otherwise hydrogen-covered, 2×1-reconstructed (001) surface of silicon, reaction Si3H8(g) → Si3H7* + H* (dissociative adsorption) at the two atoms of one dimer (bare Si and bare Si), periodic cell with a 2.36 nm² cross section; transition-state theory on HSE06-D3(BJ)//r2SCAN+rVV10 (remark: r2SCAN+rVV10 missed its lab check on barriers); common logarithm of the reaction rate in s⁻¹ per open site under 1 Torr of reactant gas at 600 °C 4.0; common logarithm of the reaction rate in s⁻¹ per open site under 1 Torr of reactant gas at 800 °C 3.3; common logarithm of the reaction rate in s⁻¹ per open site under 1 Torr of reactant gas at 1000 °C 2.9; base-10 logarithm of the forward reaction rate constant (s⁻¹) from the adsorbed complex at 400 °C 11.4; base-10 logarithm of the forward reaction rate constant (s⁻¹) from the adsorbed complex at 600 °C 11.5; base-10 logarithm of the forward reaction rate constant (s⁻¹) from the adsorbed complex at 800 °C 11.7